Calculated properties

Crystal & Space group & System & Method & Remark & Quadrupole coupling eQVzz/h of ⁴⁵Sc [MHz] \\
\hline
HfO2 & Pca21 & F on O's site next to Sc on Hf's site, charge -1, spin 1/2, on the O site with 3 Hf at a mean 2.10 Å, about C1 symmetry, nucleus: Sc with 6 O at 2.11 to 2.36 Å and 1 F at 2.14 Å, part of the defect, 3.89 Å from the atom with the most spin & r2SCAN on HSE06 geometries & not checked against measurements; this charge is never the stable one; the electron may be partly the host's own & 13.6 \\